Task: estimate the harmonic transition-state theory on RPBE//rev-vdW-DF2 result for Ir(C2H4)2(acac)* → Ir(C2H4)2* + acac* on Ir(100) (acac: acetylacetonate) (remark: a bond is so stretched that an adsorbate may be little more than its pieces; it probably has a faster way to split; DFT didn't follow the whole path).
Answer: log10 of the site-normalized backward rate constant in s⁻¹ at unit coverages, 300 °C -0.7

Task: estimate the harmonic transition-state theory on RPBE//rev-vdW-DF2 result for the surface reaction in which Rh(cod)(Cp)* splits into Rh(cyclo[CCHCHCHCH])(cod)* and H* on a Rh(100) slab (cod: 1,5-cyclooctadiene) (remark: an adsorbate's ring lies on the surface, and has nearly left its metal).
Answer: log10 of the site-normalized backward rate constant in s⁻¹ at unit coverages, 300 °C -4.4

Q: What does harmonic transition-state theory on RPBE//rev-vdW-DF2 give for Co(CO)2(NO)(ads) → Co(CO)(NO)(ads) + CO(ads) on mixed-terminated (Al/Co) CoAl(110) (remark: a ligand is bound by another atom than usual)?
A: The log10 of the site-normalized backward rate constant in s⁻¹ at unit coverages, 300 °C is 8.4.

Task: estimate the harmonic transition-state theory on rev-vdW-DF2 result for Al(CH3)3* dissociation to Al(CH3)2* + CH3* on Ni-precovered NiAl(110) (Al/Ni termination, 22.4 Ni adatoms nm⁻²) (surface cell area 0.94 nm²) (remark: this method missed its lab check on clean surfaces' barriers; an adsorbed state may be short-lived; the surface itself rearranges; the program warned about an electronic state; the layer rearranges into a lower form than its reference).
Answer: log10 of the site-normalized backward rate constant in s⁻¹ at unit coverages, 300 °C 8.3

Task: estimate the harmonic transition-state theory on optB88-vdW//rev-vdW-DF2 result for SiH2Cl2* → SiH2Cl* + Cl*, Co/Si-terminated CoSi(100), 0.6 iPr-dad nm⁻² precoverage (1.56 nm² cell, iPr-dad: 1,4-diisopropyl-1,4-diazabutadiene) (remark: the same calculation in rev-vdW-DF2 missed its lab check on clean surfaces' barriers; the barrier may be far too high, as the path may not begin at the reactant's lowest pose).
Answer: log10 of the site-normalized backward rate constant in s⁻¹ at unit coverages, 300 °C 7.0 and log10(reaction probability per collision from the gas) at 300 °C, site blocking by the layer ignored 0.0

Task: estimate the harmonic transition-state theory on rev-vdW-DF2 result for the reaction SiH3Cl* → SiH2Cl* + H* on Si-terminated TaSi2(10-12) precovered with 3.9 N(CH3)2 per nm² (1.53 nm² cell) (remark: this method missed its lab check on clean surfaces' barriers; the surface itself rearranges; the layer rearranges into a higher form than its reference, and a lower one may exist; the saddle has no imaginary mode on a rigid slab).
Answer: log10 of the site-normalized backward rate constant in s⁻¹ at unit coverages, 300 °C 7.4

Task: estimate the harmonic transition-state theory on rev-vdW-DF2 result for the reaction Ta((CH3)3CN)(N(CH3)2)3(NH3)* → Ta((CH3)3CN)(HN(CH3)2)(N(CH3)2)2(NH2)* on N-terminated ε-TaN(10-11) (remark: this method missed its lab check on barriers; further bonds break past the saddle).
Answer: base-10 logarithm of the reverse reaction rate constant in s⁻¹ at 300 °C 1.3

Task: estimate the harmonic transition-state theory on rev-vdW-DF2 result for the reaction Ru(dmpd)2* → Ru(CH3C(CH2)CC(CH2)CH3)(dmpd)* + H* on Ru(10-11) (dmpd: 2,4-dimethylpentadienyl) (remark: this method missed its lab check on barriers; close to its periodic image, so may depend on the cell's size; the barrier may be far too high, as the path may not begin at the reactant's lowest pose).
Answer: log10 of the site-normalized backward rate constant in s⁻¹ at unit coverages, 300 °C -25.7

Task: estimate the harmonic transition-state theory on r2SCAN+rVV10//rev-vdW-DF2 result for CH3CH2I* dissociation to CH2CH2I* and H* on the Mo(110) surface at a Cp precoverage of 2.3 nm⁻² (surface cell area 1.75 nm²) (remark: the same calculation in rev-vdW-DF2 missed its lab check on clean surfaces' barriers; an adsorbed state may be short-lived; the saddle is mainly another motion than the bond's breaking; further bonds break past the saddle).
Answer: log10 of the site-normalized backward rate constant in s⁻¹ at unit coverages, 300 °C 11.5

Q: What does harmonic transition-state theory on RPBE//rev-vdW-DF2 give for the SiHI2–H bond-breaking step SiH2I2* → SiHI2* + H* on Si-terminated t-MoSi2(112) with 2.4 (CH3)3CN nm⁻² preadsorbed (surface cell area 1.65 nm²) (remark: the barrier may be too low, as DFT didn't follow the whole path)?
A: The log10 of the site-normalized backward rate constant in s⁻¹ at unit coverages, 300 °C is 6.9 and the log10(reaction probability per collision from the gas) at 300 °C, site blocking by the layer ignored is -13.4.

Q: What does harmonic transition-state theory on optB88-vdW//rev-vdW-DF2 give for the reaction Ir(C2H4)2(Cp)* → Ir(cyclo[CCHCHCHCH])(C2H4)2* + H* on Al/Ir-terminated IrAl(110) (remark: the same calculation in rev-vdW-DF2 missed its lab check on barriers; an adsorbate's ring lies on the surface, and has nearly left its metal)?
A: The log10 of the site-normalized backward rate constant in s⁻¹ at unit coverages, 300 °C is -3.5.

Q: What does harmonic transition-state theory on RPBE//rev-vdW-DF2 give for the fragmentation SiH3SiHSiH3(a) → SiH3SiH(a) + SiH3(a) on (210)-oriented HfSi with silicon termination (axis convention b < c < a) (remark: an adsorbate has partly split)?
A: The log10 of the site-normalized backward rate constant in s⁻¹ at unit coverages, 300 °C is 7.0.

Q: What does harmonic transition-state theory on RPBE//rev-vdW-DF2 give for the reaction CH3CH(CH3)CH(CH3)CH3* → CH3CH(CH3)C(CH3)CH3* + H* on Al/Ru-terminated RuAl(110)?
A: The log10 of the site-normalized backward rate constant in s⁻¹ at unit coverages, 300 °C is 8.7 and the log10 of the probability of reaction per surface impingement from the gas at 300 °C is -16.2.

Task: estimate the harmonic transition-state theory on r2SCAN+rVV10//rev-vdW-DF2 result for the reaction Al(CH3)3I(a) + Cu(a) → Al(CH3)2I(a) + Cu(CH3)(a) on Al/Cu-terminated (101) θ-CuAl2 (remark: the same calculation in rev-vdW-DF2 missed its lab check on barriers; an adsorbate has partly split; the saddle is only one stage's, and another may be higher; DFT didn't follow the whole path).
Answer: log10 of the site-normalized backward rate constant in s⁻¹ at unit coverages, 300 °C 3.2

Q: What does harmonic transition-state theory on optB88-vdW//rev-vdW-DF2 give for the reaction SiH3Cl* → SiH2Cl* + H* on Ru/Si-terminated CsCl-type RuSi(110) precovered with 6.2 CO per nm² (0.97 nm² cell) (remark: the same calculation in rev-vdW-DF2 missed its lab check on clean surfaces' barriers)?
A: The log10 of the site-normalized backward rate constant in s⁻¹ at unit coverages, 300 °C is 4.5 and the log10(reaction probability per collision from the gas) at 300 °C, site blocking by the layer ignored is -1.5.

Task: estimate the harmonic transition-state theory on rev-vdW-DF2 result for the surface reaction Cl2* → 2 Cl* over the Si-terminated (111) plane of NiSi2 (remark: this method missed its lab check on barriers; no saddle, as the path falls straight to the products; a reactant or product has no intact minimum).
Answer: log10 of the site-normalized backward rate constant in s⁻¹ at unit coverages, 300 °C -21.9